Calculations on In substituting for Cd in wurtzite CdS in P63mc (1 in 18) with PET-MAD-S 1.6 (machine-learned potential) yield a substitution energy E_sub of 0.2 eV.
With PBE+D3(BJ), we obtain for a lithium substitutional on zinc (site 2 of 2) in Zn2InAl3O8 in Cm, monoclinic (1 in 4) (remark: doubtful: it includes the strain energy of another functional's geometry) a substitution energy E_sub of 0.5 eV.
With DFT-PBE, we obtain for a germanium substitutional on indium in InAlN2 in Pmc21, orthorhombic (under +0.8% of biaxial strain in the (001) plane (on the ordered crystal's own axes), 1 in 8) a substitution energy E_sub of 0.7 eV.
With DFT (LDA), we obtain for a tantalum substitutional on niobium in sodium niobium oxide in R3c, rhombohedral (1 in 8) a substitution energy E_sub of -0.7 eV.